Computed values

We ran PW6B95-D3(BJ)//ωB97X-D3(BJ) on the homogeneous gas reaction in which Rh(CH2CHCH2)(CO)2 oxidatively adds PH3 to afford RhH(CH2CHCH2)(PH2)(CO)2 (remark: the same calculation in ωB97M-V missed its lab check on transition metals' reaction enthalpies; a species has a lower, rearranged form) and found that its reaction enthalpy at 298 K is 30.4 kJ/mol. When decohesion at a (111) layer of interstitial hydrogen atoms in Rh [Fm-3m] (H on the relaxed fracture surface, cleaved across a 2.19 Å interplanar gap, 31.98 H atoms/nm² in the plane (2 per primitive planar cell), neutral supercell) is calculated with r2SCAN meta-GGA, the work function (of the face with H) is 5.26 eV. When Ru(PF3)5* dissociation into Ru(PF3)4* and PF3* on H-precovered Ru(0001) (7.5 H/nm²) (slab area 1.59 × 10⁻¹⁴ cm² per cell) is calculated with harmonic transition-state theory on optB88-vdW//rev-vdW-DF2 (remark: the same calculation in rev-vdW-DF2 missed its lab check on clean surfaces' barriers; the barrier may be too high, as the path starts above the reactants' lowest state; no saddle was found on the path; may be too fast, as any rise to the separated fragments isn't counted), the log10 of the forward rate constant in s⁻¹ (200 °C) is -0.3, the log10 of the forward rate constant in s⁻¹ (300 °C) is 1.8, the log10 of the forward rate constant in s⁻¹ (400 °C) is 3.3 and the log10 of the reaction probability per collision from the gas (300 °C, if the layer doesn't block it) is -9.2. When [Te(C4H3O6)(OH)4]⁻(aq) (octahedral, singlet, ligand bound by 2 alcohol O, protonated at carboxyl O; ligand, in any protonation state: L-tartrate) is calculated with ωB97M-V/SMD//B3LYP-D4 with 12 explicit outer waters, the total intrinsic atomic orbital charge on the outer waters is -0.23 e. When the etch step *TaOCl2 + *Cl → TaOCl3(g) (the Ta is an adatom, and takes Cl from the terrace) on Cl-covered Ta(110) (4.9 Cl atoms per nm² on the terrace) (periodic surface cell, 1.23 nm² in area) is calculated with r2SCAN+rVV10, the Ta-Cl distance at the transition state (a bond that the reaction forms) is 3.09 Å, the Ta-Cl distance at the transition state (a bond that the reaction breaks, shortest of 3) is 2.51 Å, the Ta-Cl distance at the transition state (a bond that the reaction breaks, longest of 3) is 4.53 Å and the lower bound on the transition state's imaginary frequency is 73 cm-1. When tungsten on the gallium site with added fluorine near the interface of a-HfO2 on a-InGaZnO4 (z = 1.4 Å into amorphous InGaZnO4, with z = 0 at interface 1) is calculated with HISS (remark: one site in one model; includes a wider rearrangement of the stack; not checked against measurements), the passivation reaction energy (negative if exothermic) exchanging atoms with F2 molecules (Fermi level at mid-gap of amorphous InGaZnO4) is -1.20 eV and the passivation reaction energy (negative if exothermic) from HF, releasing 1/2 H2 (Fermi level at mid-gap of amorphous InGaZnO4) is 1.85 eV. We ran r2SCAN meta-GGA on tin diffusion via vacancies in Mo2C [Pbcn] (Mo-site substitution plus Mo vacancy, a < c < b cell convention) (remark: not checked against measurements; the host rearranges differently round the pair and the lone vacancy) and found that its solute-vacancy binding energy (positive if they attract) is 1.49 eV. When Re on Al's site in alpha-Al2O3 [R-3c] (in its lowest form at each charge) is calculated with HSE06 hybrid DFT (remark: the supercell may bias an open shell's anisotropy; not checked against measurements), the change in formation energy at a hydrostatic volume change of -1.5% (charge +1, Fermi level at the valence band top) is 198 meV, the change in formation energy at a hydrostatic volume change of +1.5% (charge +1, Fermi level at the valence band top) is -190 meV, the change in formation energy at -2% biaxial strain in the (001) plane (charge +1, Fermi level at the valence band top) is 475 meV, the change in formation energy at +2% biaxial strain in the (001) plane (charge +1, Fermi level at the valence band top) is -249 meV, the change in formation energy at -1% strain under uniaxial stress along [100] in the most favourable orientation (charge +1, Fermi level at the valence band top) is 83 meV and the change in formation energy at +1% strain under uniaxial stress along [100] in the most favourable orientation (charge +1, Fermi level at the valence band top) is -44 meV. When a Zn atom (bonded to 4 O at 1.95 to 2.03 Å) in amorphous ternary oxide containing indium and zinc in a mole ratio of 1 to 2 (no defects, quench #5) is calculated with r2SCAN with semicore states (remark: such values missed their lab check; a learned potential made the glass), the quadrupole coupling C_Q of ⁶⁷Zn is 24.6 MHz. We ran r2SCAN ΔSCF on HSE06 geometries on an O atom (bonded to 2 Si at 1.62 to 1.63 Å with an angle of 143°; 4.3 Å from the defect's centre; 0.6 Å into the amorphous SiO2 from the interface) at a Si vacancy with added 2 H (charge 0; 3.4 Å into the Si from the interface) in a stack of SiO2 film on the Si(001) substrate in model 3 (remark: atoms' shifts narrowly missed their lab check; one small model of the interface) and found that its core-level O 1s binding-energy shift (relative to the mean line inside the amorphous SiO2 without the defect) is -0.87 eV. When gaseous SbH (name: antimony monohydride) is calculated with binary-encounter-Bethe (BEB) theory on G0W0 levels//ωB97X-D3(BJ) (remark: not checked against measurements), the electron energy at the peak of the ionization cross section is 47 eV. We ran PBEsol ΔSCF on r2SCAN+rVV10 geometries on a Hf atom (bonded to 10 C and 2 Cl, and to O of the surface) of intact adsorbed HfCp2Cl2 on hydroxylated monoclinic HfO2(-111) surface (2.3 terminal OH/nm², 2.3 bridging OH/nm²) (adsorption density 0.76 nm⁻²) (remark: its lab check passed, but had no case like this; its calibration, in a metal, may not carry over; less sure for a transition metal in a compound) and found that its core-level Hf 4f7/2 binding energy (from the vacuum level of the adsorbate-free surface, calibrated to one measured line) is 21.31 eV. When the mean spectrum of 8 random O atoms in amorphous ternary oxide containing indium and gallium in a mole ratio of 1 to 5 (quenched structure 3, no defects, broadening of 1 eV, energy axis shifted so the ZnO peak matches experiment) is calculated with r2SCAN with a full core hole (remark: not checked against measurements; a learned potential made the glass), the peak cross-section of the O K-edge absorption (1st of 2 peaks) is 1.11 Mb and the peak cross-section of the O K-edge absorption (2nd of 2 peaks) is 0.84 Mb. We ran PBEsol on HSE06 geometries on a pair made of lanthanum substituting for zirconium and lanthanum substituting for zirconium (LaZr–LaZr) in ZrHfO4 [Pc] (polar orthorhombic phase, Hf and Zr in alternate (001) planes, charge -1, spin 1/2, about C1 symmetry, nucleus: Zr with 7 O at 2.02 to 2.28 Å, 2.12 Å from the atom with the most spin) (remark: this charge is never the stable one; the isotropic part is numerically unsure by about 3 MHz; the isotropic part lacks core polarization) and found that its isotropic ⁹¹Zr hyperfine coupling a is 10.8 MHz. We ran BEEF-vdW on rev-vdW-DF2 geometries on an ordered monolayer of the carboxylic acid C12H22O2 (R-COOH → RCOO* + ½ H2, R = undec-10-enyl) on bare Al(111) (3.63 molecules per nm², 1 per cell) (remark: this kind of calculation missed its lab check; such changes were mostly too negative; a thicker slab binds a little more weakly) and found that its change in work function on coating is -1.23 eV. We ran DFT-LDA on the polar Pca2₁ phase of ZrO2 with 3.12 cat.% Si and 3.12 cat.% Ce (stress-free, one Zr30SiCeO64 SQS, monodomain, 1 = long axis, 3 = polarization direction with fluorite as the nonpolar reference) (remark: not checked against measurements) and found that its piezoelectric constant e33 is -1.96 C/m², its piezoelectric constant e31 is -1.31 C/m², its piezoelectric constant e32 is -1.82 C/m², its piezoelectric constant e15 is -0.18 C/m² and its piezoelectric constant e24 is 0.91 C/m². When Al on Zr's site next to C on O's site in monoclinic ZrO2 [P21/c] (in its lowest form at each charge) is calculated with DD-r2SCAN (remark: the supercell may bias an open shell's anisotropy; not checked against measurements), the slope of the formation energy with tensile biaxial strain in the (001) plane (charge +2, Fermi level at the valence band top) is -69 meV/% and the slope of the formation energy with tensile strain under uniaxial stress along [100] (charge +2, Fermi level at the valence band top) is -30 meV/%. We ran rev-vdW-DF2 on the C6H6* → c-[CCHCHCHCHCH]* + H* step on the Ir(100) slab (remark: not checked against measurements) and found that its reaction energy (each species adsorbed separately) is 0.66 eV. We ran r2SCAN+rVV10 on Ni2 cluster adsorbed on monolayer MoTe2 (no chemical reaction with the support) (remark: this method missed its lab check; an atom lies within the surface; rests on an intact structure that is metastable against reacting with the surface; the flat form isn't level) and found that its energy of the heaped or upright form less the flat-lying form is -0.14 eV. When Al-substituted polar orthorhombic Hf0.25Zr0.75O2 with Al on 6.25% of cation sites and 1.56% of the O sites vacant to compensate it (cell and ions relaxed to zero stress, single Zr23Hf7Al2O63 SQS cell) is calculated with DFT (PBEsol), the mean static permittivity (at fixed strain) is 29.2, the static permittivity along the long axis a (at fixed strain) is 22.0, the static permittivity along b (at fixed strain) is 28.8 and the static permittivity along the polar axis c (at fixed strain) is 36.9. When the reaction ZrI2* + 2 F* → ZrF2I2(g) at the added Zr atom (originally bonded to 6 F) on β-ZrF4(100) with one extra ZrF4 unit (periodic surface cell, 1.54 nm² in area) is calculated with ωB97M-V//r2SCAN+rVV10 (remark: not checked against measurements), the desorption energy of the etch product is 1.94 eV. We ran PW6B95-D3(BJ)//ωB97X-D3(BJ) on gaseous Mo(HCOO)I3 (remark: the singlet is spin-contaminated, so the true gap may be twice this) and found that its energy of the singlet relative to the triplet is 31.8 kJ/mol. When a pair made of aluminum substituting for yttrium and the oxygen vacancy (AlY–VO) in cubic Y2O3 [Ia-3] (charge +1, spin 1/2, on the Y site with 6 O at a mean 2.28 Å, about C1 symmetry, nucleus: O with 4 Y at 2.20 to 2.36 Å, 6.09 Å from the atom with the most spin) is calculated with PBEsol on HSE06 geometries, the isotropic ¹⁷O hyperfine coupling a is -11.8 MHz, the axial ¹⁷O hyperfine coupling b (A∥ = a + 2b) is -1.42 MHz, the quadrupole coupling eQVzz/h of ¹⁷O is -0.74 MHz and the net spin on the atom (in its Voronoi cell) is 0.012 electrons. We ran optB88-vdW//rev-vdW-DF2 on the reaction Ni(CH2CHCH2)(Cp)* → Ni(cyclo[CCHCHCHCH])(CH2CHCH2)* + H* on Si-terminated NiSi2(111) precovered with 15.6 Ni per nm² (slab area 1.15 × 10⁻¹⁴ cm² per cell) (remark: the same calculation in rev-vdW-DF2 missed its lab check on clean surfaces' barriers) and found that its activation barrier from the adsorbed reactant is 1.03 eV and its energy of the transition state relative to the gas-phase reactant is -1.27 eV.